Calculated properties

Calculations on Ca2Cu3PdGe2P2 in C2 with DFT (LDA) (remark: doubtful: it includes the strain energy of another functional's geometry) yield a formation energy from the elements of -0.63 eV atom⁻¹.
With rev-vdW-DF2, we obtain for Sn2ZrS4Te2 in P-3m1 a formation energy from the elements of -0.70 eV atom⁻¹.
With DFT (r2SCAN), we obtain for Au4Ni in I4/mmm a formation energy from the elements of 0.04 eV atom⁻¹.
With LAK, we obtain for NbW2AlC2 in P6_3/mmc (remark: doubtful: it includes the strain energy of another functional's geometry) a formation energy from the elements of -0.16 eV atom⁻¹.
Calculations on Ga5P4As in R-3m with r2SCAN+SOC (remark: doubtful: it includes the strain energy of another functional's geometry) yield a formation energy from the elements of -0.04 eV atom⁻¹.
With SevenNet-0+D3(BJ) (machine-learned potential), we obtain for C6H8N2O4S in P2_1/m a formation energy from the elements of -0.56 eV atom⁻¹.
Calculations on PdAu4 in Immm with AM05 (remark: doubtful: it includes the strain energy of another functional's geometry) yield a formation energy from the elements of -0.05 eV atom⁻¹.
Calculations on PdAuSn6 in R-3 with SevenNet-0 (machine-learned potential) yield a formation energy from the elements of -0.21 eV atom⁻¹.
With r2SCAN+SOC, we obtain for RuIrAg3Al5 in Cm (remark: doubtful: it includes the strain energy of another functional's geometry) a formation energy from the elements of -0.31 eV atom⁻¹.
Calculations on Lu2Nb2SiO9 in C2/m with DFT (r2SCAN) (remark: doubtful: it includes the strain energy of another functional's geometry) yield a formation energy from the elements of -3.19 eV atom⁻¹.
With DFT (r2SCAN), we obtain for In4Al3N4Sb3 in R3m a formation energy from the elements of -0.09 eV atom⁻¹.
With DFT-PBEsol, we obtain for Ni5Mn2Sb in I4/mmm a formation energy from the elements of -0.15 eV atom⁻¹.
Calculations on Cu2SiSe3 in Cm (Cm configuration) with DFT (LDA) (remark: doubtful: it includes the strain energy of another functional's geometry) yield a formation energy from the elements of -0.17 eV atom⁻¹.
Calculations on Hf2PdP in Cmcm with SevenNet-l3i5 (machine-learned potential) yield a formation energy from the elements of -0.86 eV atom⁻¹.
With WC, we obtain for La3PbN2 in I4/mmm (remark: doubtful: it includes the strain energy of another functional's geometry) a formation energy from the elements of -1.24 eV atom⁻¹.
With SevenNet-l3i5 (machine-learned potential), we obtain for LiNbO3-type zinc metagermanate a formation energy from the elements of -1.48 eV atom⁻¹.